fluorinated rutile SnO2(110), with 9.3 F per nm², top Sn atom (originally bonded to 5 O and 1 F) carrying 3 OCH3 (the surface has 3 F fewer), 1.29 nm² cell by r2SCAN+rVV10 (remark: a state may be metastable; sensitive to the slab's thickness) → Bader charge of the Sn atom 2.48 e, total Bader charge of the ligands -1.72 e, outward displacement of the Sn atom 1.42 Å, length of the Sn atom's shortest bond to the surface 2.15 Å, number of the Sn atom's remaining bonds to the surface 2
TS2 for aqueous Ge–O hydrolysis of Ge(OH)3-OGe(OH)3 (GeO2 cluster model) by H2O, 4 further explicit waters, in pure water, associative path; at this point: H transfer by B3LYP-D4/C-PCM → Ge-O distance (bond to the leaving group) 1.824 Å, magnitude of the imaginary frequency 452 cm-1
monoclinic ZrO2, Be_Zr, -1 charge state, S = 1/2, symmetry close to C1 by r2SCAN on HSE06 geometries (remark: this charge is never the stable one) → net spin on all the Be atoms 0.00 electrons, net spin on all the O atoms 1.03 electrons, net spin on all the Zr atoms -0.03 electrons
otherwise H-covered Si(001)-2×1 with rebonded SB steps, reaction SiH2Br2(g) → SiH2Br* + Br* (dissociative adsorption) at two neighbouring rebonded atoms at a step's foot (bare Si and bare Si), 4.73 nm² cell by transition-state theory on RPBE//r2SCAN+rVV10 (remark: r2SCAN+rVV10 missed its lab check on barriers; a lower path may exist) → log10 of the rate of crossing the barrier in s⁻¹ (from the gas at 1 Torr, per free site, 400 °C) -0.4, log10 of the rate of crossing the barrier in s⁻¹ (from the gas at 1 Torr, per free site, 600 °C) -0.1, log10 of the rate of crossing the barrier in s⁻¹ (from the gas at 1 Torr, per free site, 800 °C) 0.2, log10 of the rate of crossing the barrier in s⁻¹ (from the gas at 1 Torr, per free site, 1000 °C) 0.4
TaF4 adsorbed on the Si-terminated TaSi2(10-12) surface precovered with 15.7 Si atoms/nm², supercell area of 1.53 nm² by r2SCAN+rVV10//rev-vdW-DF2 (remark: the same calculation in rev-vdW-DF2 missed its lab check on clean surfaces; the surface itself rearranges; the layer rearranges into a lower form than its reference; the layer is metastable) → adsorption energy (negative if bound) -1.90 eV
α-cristobalite SiO2(101) with 4.9 single silanols per nm², reaction O-SiH2(NHtBu)* + NH3 → O-SiH(NH2)(NHtBu)* + H2 (co-reactant's ligand exchange; following O-H* + SiH2(NHtBu)2 → O-SiH2(NHtBu)* + tBuNH2; the grafted Si is bonded to one O of the surface), 1.63 nm² cell by r2SCAN+rVV10 (remark: charges from the smooth valence density) → Bader charge of the reacting O atom at the transition state -1.47 e, Bader charge of the reacting Si atom at the transition state 3.01 e, Bader charge of the reacting N atom at the transition state -1.55 e
bare Co(0001), Cl atom (bonded to 3 Co of the surface; one of 2 alike) of reacted WCl6 (split into Cl4W (on Co) and 2 × Cl (on Co)), coverage 1.19 per nm² by r2SCAN ΔSCF on r2SCAN+rVV10 geometries (remark: its lab check passed, but had no case like this; other products may be lower) → core-level Cl 2p3/2 binding energy (from the Fermi level, calibrated to one measured line) 198.56 eV
P substituting for C close to the interface of SiO2 with the polar 4H-SiC surfaces, 1.2 Å deep in 4H-SiC from interface 1, SiO2 on the (0001) Si face, 4-fold Si-coordinated site by DFT-HSE06 (remark: one site in one model; shallow levels aren't counted) → stable charge across the gap of 4H-SiC 1 e
palladium silicide (Pd2Si) [P-62m, No. 189], Cr diffusing by the vacancy mechanism, substituting for Pd, as a complex with a vacant Pd site by DFT-r2SCAN (remark: not checked against measurements) → solute-vacancy binding energy (positive if they attract) 0.01 eV
In-Ga-Zn oxide (amorphous, 3:2:1 metal atomic ratio), O atom (bonded to 2 In and 1 Ga; 2.80 Å from the defect) at interstitial H (charge +1; as a hydroxyl; nearest metals In at 2.6 Å, In at 2.6 Å, Ga at 2.6 Å, Ga at 2.7 Å and In at 3.0 Å) by LAK on r2SCAN geometries (remark: such values missed their lab check; a learned potential made the glass) → quadrupole coupling C_Q of ¹⁷O 4.88 MHz
theta-Al2O3 [C2/m], N on O's site next to a vacancy of Al, charge -2, spin 1, on the Al site with 4 O at a mean 1.77 Å and the O site with 3 Al at a mean 1.83 Å, about Cs symmetry, nucleus: O with 4 Al at 1.81 to 2.09 Å, 2.44 Å from the atom with the most spin by PBEsol on HSE06 geometries → isotropic ¹⁷O hyperfine coupling a -21.8 MHz, axial ¹⁷O hyperfine coupling b (A∥ = a + 2b) -7.24 MHz, quadrupole coupling eQVzz/h of ¹⁷O -1.57 MHz, net spin on the atom (in its Voronoi cell) 0.088 electrons
interstitial N2 in amorphous Ga-Zn-O (Ga:Zn = 1:2), relative to N2 in the gas phase, for E_F at the conduction band minimum by DFT-r2SCAN (remark: a learned potential made the glass; not checked against measurements; without dispersion) → standard deviation over sites beside voids of the formation energy (charge 0) 0.25 eV
4H-SiC [P63mc], B on Si's site next to Ge on Si's site, 4H polytype, charge 0, spin 1/2, on the hexagonal site of Si and the hexagonal site of Si, about C1 symmetry, nucleus: Si with 4 C at 1.86 to 1.90 Å, 1.86 Å from the atom with the most spin by DD-PBE0 on HSE06 geometries → net spin on the atom (in its Voronoi cell) 0.008 electrons
F-terminated m-ZrO2(-111) (18.0 F nm⁻²), reaction Zr* + 4 F* + SiCl4(g) → Zr vacancy + ZrF3Cl(g) + SiFCl3(g) at a top Zr atom (originally bonded to 6 F; already out on the surface, 6.4 Å from its lattice site), 1.33 nm² supercell with the surface rebuilt by ωB97M-V//r2SCAN+rVV10 (remark: r2SCAN+rVV10 missed its lab check on which materials etch; the surface has many rebuilt forms, and lower ones may exist; the surface is metastable, as it has a lower form) → overall reaction energy per atom removed 2.23 eV
WSi2 [I4/mmm], P trapped at a vacancy of Si, P next to 5 W and 9 Si by DFT-r2SCAN → Bader charge of P -0.76 e, Bader volume of P 14.4 Å³
wurtzite GaN [P63mc, No. 186], Sc_Ga–N_i, charge +1, spin 1, about Cs symmetry, nucleus: N with 4 Ga at 1.90 to 1.96 Å, 2.82 Å from the atom with the most spin, mean of 2 alike by r2SCAN on HSE06 geometries → net spin on the atom (in its Voronoi cell) 0.034 electrons